At the HSE06 level, the (100) surface of ZrNi2In5 (I4/mmm) (4.3 Å film) (remark: doubtful: it includes the strain energy of another functional's geometry) shows a γ_surf of 1.16 J/m^2.